| compound | space group | case | functional | remark | result |
|---|---|---|---|---|---|
| Cs24Cr7O25(TeO3) | P1 | - | DFT-HSE06 | - | mass per unit volume 4.76 g/cm3; decomposition energy (negative if stable) 55 meV/atom |
| HoCoC | P42/mmc | - | DFT-r2SCAN | - | mass per unit volume 8.74 g/cm3; decomposition energy (negative if stable) -51 meV/atom; total density of states (TDOS) at E_F 0.25 per eV per atom |
| Ta3C | R-3m | (10-14) slab | DFT-r2SCAN | - | γ_surf 2.57 J/m2 |
| ZnAlSbTe | Pmn21 | - | HSE06+D3 | - | computed band gap 2.14 eV |
| Zn2GeSiN4 | Pmn21 | ion: Cu, by: interstitial, directions: 1 | r²SCAN (on a learned potential's structures, which DFT didn't relax again where its forces were small, with any size correction from that potential's own relaxations) | - | interstitial Cu migration barrier along the lowest-energy path 0.478 eV |
| Sr6La2Al5Ta3O24 | R-3m | - | G0W0 with spin-orbit coupling | - | computed band gap 5.71 eV |
| La9Al5Se21 | R3 | - | r²SCAN+U ΔSCF, scaled to measurement | - | estimated energy of the first Ce³⁺ 4f–5d absorption band 2.77 eV |
| Y2Ti3O9 | Pnma | - | DFT-r2SCAN | - | single-particle level of the hole polaron measured from the VBM 1.63 eV; E_ST (hole) 0.673 eV |
| LiDyW2O8 | P2/c | - | DFT-HSE06 | 4f levels left out | computed direct gap E_g^dir 5.20 eV |
| SrCa2CdO4 | Cmmm | - | DFT-HSE06 | - | computed direct gap E_g^dir 4.56 eV |
| Ni7PtSi8 | P-1 | (10-1) surface, no spin | r²SCAN+rVV10 | - | γ_surf 2.12 J/m2 |
| Mn6FeSnN2 | P4/mmm | (001) surface | DFT-r2SCAN | on the Mn2N side of (001), next to Fe and Mn | E_FS(H2 dissociation, adjacent fragments, r²SCAN) -0.44 eV |
| ordered In0.75Ga0.25P | P-43m | silver incorporated on the indium sublattice (AgIn) | r²SCAN, against HSE06's band edges | - | acceptor level above the VBM 0.40 eV; deepest defect transition level, from the nearer of the VBM and CBM 0.68 eV |
| Y5In3 | P63/mcm | - | DFT-r2SCAN | - | computed band gap 0.00 eV |
| Sr2CeNb2N6 | I4/mmm | - | DFT-r2SCAN | - | computed direct gap E_g^dir 1.20 eV; computed E_g (with SOC) 0.96 eV |
| GeCl2F2 | C2/c | - | r²SCAN+rVV10 | - | elastic shear modulus 3 GPa; Young's modulus of elasticity 8 GPa |
| La2Ni4GaSi3 | P-4m2 | hydrogen at an interstitial site (H_i) | DFT-r2SCAN | - | change in total magnetization of the cell upon insertion of one H atom 0.00 μB |
| CuCd2GaTe4 | I-42m | - | DFT-r2SCAN | - | optical dielectric constant calculated with r2SCAN 9.54 |
| Ba3SrN2F2 | Cm | - | DFT-HSE06 | - | computed band gap 2.23 eV |
| SmZn2Al2 | I4/mmm | - | DFT-r2SCAN | - | elastic shear modulus 57 GPa; Young's modulus of elasticity 142 GPa |
| KLaS4 | P4/nbm | - | r²SCAN+rVV10 | - | volume per atom 24.8 Å^3/atom |
| Zr2Hg3In3 | Pmmm | - | r²SCAN+rVV10 | - | formation energy per atom -0.32 eV/atom |
| Cd2GeO4 | Pnma | face: (1 0 0), atoms: as cut | a search for surface states (r²SCAN) | - | computed portion of the bandgap spanned by surface states 0.49 eV; computed energy by which filled surface states extend into the bandgap 0.49 eV; computed extent of unoccupied surface states into the band gap 0.00 eV |
| HgSb4Te7 | P-3m1 | - | r²SCAN+D4 | - | mass per unit volume 6.81 g/cm3; decomposition energy (negative if stable) 18 meV/atom |